compound	system	theory	remark	result
α-cristobalite SiO2(101) surface with 4.9 single silanols/nm²	etch step (*CH2)2(*O)SiF + HF(g) → (*CH2)2SiF2 + *OH (HF breaking the Si-O back bond; CH2 in place of two of the site's O neighbours), computational cell spanning 1.63 nm² in the surface plane	r2SCAN+rVV10	charges from the smooth valence density	total Bader charge of the atoms that came from the gas (at the transition state) -0.11 e; total Bader charge of the atoms that came from the gas (with the products adsorbed) -0.19 e
(0001)-oriented β-Si3N4 covered by NH2 and NH species at respective areal densities of 6.0 and 6.0 per nm²	etch step (*N)2(*NH)Si(OH) + H2O(g) → (*N)2Si(OH)2···*NH2 (H2O adding across the Si-N back bond (to *NH)), computational cell spanning 1.50 nm² in the surface plane	r2SCAN+rVV10	charges from the smooth valence density	total Bader charge of the atoms that came from the gas (at the transition state) -0.20 e; total Bader charge of the atoms that came from the gas (with the products adsorbed) -0.34 e
fluorinated monoclinic ZrO2(-111), with 18.0 F per nm²	etch step HBr(g) → Br (on 1 Zr) + H (on 1 O) (HBr splitting its H-Br bond, starting over Zr and O), computational cell spanning 1.33 nm² in the surface plane	r2SCAN+rVV10	a surface atom is also pulled from its site; the surface is metastable, as it has a lower form; charges from the smooth valence density	total Bader charge of the atoms that came from the gas (with the products adsorbed) 0.23 e
bare amorphous HfO2	reaction Hf(NMe2)4 → Hf(NMe2)3* + NMe2* (dissociative adsorption), 1.19 nm² cell	r2SCAN+rVV10	one patch of a glass that a learned potential made; charges from the smooth valence density	total Bader charge of the atoms that came from the gas (with the products adsorbed) 0.17 e
pristine amorphous InGaZnO4	reaction H2O → OH* + H* (dissociative adsorption), calculated in a cell of 1.16 square nanometers	r2SCAN+rVV10	one patch of a glass that a learned potential made; charges from the smooth valence density	total Bader charge of the atoms that came from the gas (at the transition state) 0.00 e; total Bader charge of the atoms that came from the gas (with the products adsorbed) 0.00 e
amorphous Al2O3 surface with 7.2 fluorine atoms per square nanometer	etch step HBr(g) → Br (on 1 Al) + H (on 1 O) (HBr splitting its H-Br bond, starting over Al and O), computational cell spanning 1.11 nm² in the surface plane	r2SCAN+rVV10	one patch of a glass that a learned potential made; the surface is metastable, as it has a lower form; charges from the smooth valence density	total Bader charge of the atoms that came from the gas (at the transition state) -0.06 e
bare InP(110)	reaction Al(CH3)3(g) → Al(CH3)2* + CH3* (dissociative adsorption; Al(CH3)2 goes to the P atom and CH3 to the In atom) at two bonded surface atoms (bare In and bare P), calculated in a cell of 1.47 square nanometers	r2SCAN+rVV10	charges from the smooth valence density	total Bader charge of the atoms that came from the gas (at the transition state) 0.32 e; total Bader charge of the atoms that came from the gas (with the products adsorbed) 0.34 e
H-terminated 4H-SiC(0001) (one H per surface Si atom)	etch step (*C)3SiH + F2(g) → (*C)2SiHF + *CF (F2 breaking the Si-C back bond), computational cell spanning 0.98 nm² in the surface plane	r2SCAN+rVV10	a ligand bridges two atoms, which the equation doesn't show; on the hexagonally stacked one of this polytype's two terraces; charges from the smooth valence density	total Bader charge of the atoms that came from the gas (after the step, with any gaseous product gone) -1.63 e
clean MgO(100) surface	etch step HCl(g) → Cl (on 1 Mg) + H (on 1 O) (HCl splitting its H-Cl bond, starting over Mg and O), computational cell spanning 1.41 nm² in the surface plane	r2SCAN+rVV10	charges from the smooth valence density	total Bader charge of the atoms that came from the gas (with the products adsorbed) -0.20 e
pristine bixbyite In2O3(111)	etch step CH3Cl(g) → CH3 (on 1 O) + Cl (on 2 In) (CH3Cl breaking its C-Cl bond), computational cell spanning 1.78 nm² in the surface plane	r2SCAN+rVV10	charges from the smooth valence density	total Bader charge of the atoms that came from the gas (at the transition state) -0.09 e; total Bader charge of the atoms that came from the gas (with the products adsorbed) -0.13 e
bare anatase TiO2(101)	etch step ClF3(g) → ClF2 (on 1 O) + F (on 1 Ti) (ClF3 breaking its Cl-F bond), 1.16 nm² cell	r2SCAN+rVV10	charges from the smooth valence density	total Bader charge of the atoms that came from the gas (with the products adsorbed) -0.25 e
monolayer h-BN	etch step F2(g) → F (near the surface, with no covalent bond to it) + F (on 1 B) (F2 breaking its F-F bond), computational cell spanning 1.35 nm² in the surface plane	r2SCAN+rVV10	charges from the smooth valence density	total Bader charge of the atoms that came from the gas (at the transition state) -0.57 e
pristine bixbyite Y2O3(111)	etch step HCl(g) → Cl (on 3 Y) + H (on 1 O) (HCl splitting its H-Cl bond, starting over Y and O), computational cell spanning 1.94 nm² in the surface plane	r2SCAN+rVV10	charges from the smooth valence density	total Bader charge of the atoms that came from the gas (with the products adsorbed) -0.16 e
fluorinated rutile GeO2(110), with 5.6 terminal F and 5.6 bridging F per nm²	etch step *GeF2 + HCl(g) → *GeF2-Cl + H (on 1 O) (HCl splitting its H-Cl bond), at a site with one Ge that starts bonded to O at 1.84, O at 1.84, O at 1.86, O at 1.86, F at 1.92 and F at 1.92 Å, 1.07 nm² cell	r2SCAN+rVV10	sensitive to the slab's thickness; charges from the smooth valence density	total Bader charge of the atoms that came from the gas (at the transition state) 0.26 e
bare AlN(10-10)	etch step SF4(g) → 2 F (each on 1 Al) + SF2 (on 1 N) (SF4 breaking its S-F bond), 0.93 nm² cell	r2SCAN+rVV10	charges from the smooth valence density	total Bader charge of the atoms that came from the gas (with the products adsorbed) -0.68 e
clean GaN(10-10) surface	etch step SF4(g) → F (on 1 Ga) + SF3 (on 1 Ga and 1 N) (SF4 breaking its S-F bond), computational cell spanning 0.99 nm² in the surface plane	r2SCAN+rVV10	charges from the smooth valence density	total Bader charge of the atoms that came from the gas (with the products adsorbed) -0.47 e